DFT results

Sn2S3, neutral Sn-on-S antisite (3-fold site) in a sheet, 30-atom cell by DFT-HSE06 → vertical distance between the top and bottom atoms 4.134 Å, average outward movement of the atoms coordinating the defect site 0.047 Å, maximum atomic displacement in the host lattice 0.499 Å